DFT results

Pt6FeIr (P-3m1, trigonal) by MACE-MPA-0 (machine-learned potential) -> bulk modulus B 244 GPa
MnNi7 (Cmmm, orthorhombic) by PET-OMat-S (machine-learned potential) -> bulk modulus B 176 GPa
Ca3Al3Sn2NbO14 (P321, trigonal) by MACE-MPA-0 (machine-learned potential) (remark: doubtful: the cell is unstable against strain in DFT) -> bulk modulus B 93 GPa
ScRhInAl4 (P4/mmm, tetragonal) by PBEsol -> bulk modulus B 103 GPa
InAlAsSb (Pmc2_1, orthorhombic), lattice parameters set to InAlPSb values by PET-OMAD-S (machine-learned potential) -> bulk modulus B 67 GPa
Mn2SSe (I41/amd) by MACE-MPA-0 (machine-learned potential) (remark: not the ground state) -> bulk modulus B 53 GPa
Co6BSn2 (P-62m, hexagonal) by PET-OMat-S (machine-learned potential) -> bulk modulus B 144 GPa
La2RhCuB2N2 (P-4m2, tetragonal) by PBEsol -> bulk modulus B 165 GPa
MoNi3Ag4 (R3m, rhombohedral) by EAM (force field) -> bulk modulus B 122 GPa
AgBC4N4 (P-43m) by BLYP -> bulk modulus B 34 GPa
awaruite (Ni3Fe) by HSE06 -> bulk modulus B 181 GPa
Hf2SnV2Te10 (P-3m1, trigonal) by rVV10 -> bulk modulus B 31 GPa
CaSbO3 (R-3, rhombohedral) by PBEsol -> bulk modulus B 129 GPa
CoSnAl2 (Cmcm, orthorhombic), lattice parameters set to CoGaAl2 values by MACE-MPA-0 (machine-learned potential) -> bulk modulus B 196 GPa
Hg2Cd2S2TeSe (Cm), Cm order by PET-OMAD-S (machine-learned potential) -> bulk modulus B 51 GPa
VFeIr2 (Pmmm) by r2SCAN (remark: doubtful) -> bulk modulus B 260 GPa
MgZr4Co5 (P4/mmm, tetragonal) by EAM (force field) -> bulk modulus B 116 GPa
NaIn3P2Te2 (P-4m2, tetragonal) by N12 (remark: doubtful: the cell is unstable against strain in DFT) -> bulk modulus B 39 GPa
HfZr2C2 (Immm) by PBEsol -> bulk modulus B 175 GPa
Ac2SeTeH2 (P-3m1), on the lattice of Ac2SeTeF2 by HSE06 -> bulk modulus B 50 GPa
HfTi3Sn2 (P3m1, trigonal) by PET-MAD-S 1.6 (machine-learned potential) -> bulk modulus B 115 GPa
CaPdAs (P-6m2) by PBEsol -> bulk modulus B 72 GPa
Pd2Ge3 (P6_3/mmc, hexagonal) by HSE06 -> bulk modulus B 116 GPa
SrSiF (R-3m, rhombohedral) by PBEsol -> bulk modulus B 64 GPa